Computed values

Task: estimate the MACE-MPA-0+D3(BJ) (machine-learned potential) result for the (100) face of Al2 Ru1 (I4/mmm) (7.9 Å thick layer).
Answer: surface energy per unit area 2.78 J m-2